crystal	symmetry	method	result
orthorhombic La4Ni3O10	Cmce	r²SCAN	mean-field ordering temperature 553 K; Curie–Weiss temperature 332 K
NbMo2B4	Immm	r²SCAN	lightness (L*) 84; CIELAB a* (+ red, − green) 1; colour coordinate b* 12; C* 12